HSE06 ΔSCF on r²SCAN+rVV10 geometries gives a surface Hf atom (bonded to 3 O, 4 F and H; 2.2 Å below the adsorbate-free surface's top heavy atom) beside intact adsorbed ZnEt2 on fluorinated monoclinic HfO2(-111) with a surface F density of 18.3 × 10¹⁴ cm⁻² (at a coverage of 0.76/nm²) (remark: its lab check passed, but had no case like this; the surface is metastable, as it has a lower form; a bond of the surface opens; less sure, as electrons probably drifted into a level that the hole pulls down; less sure for a transition metal in a compound) a core-level Hf 4f7/2 binding-energy shift (relative to the substrate's own line) of 0.74 eV.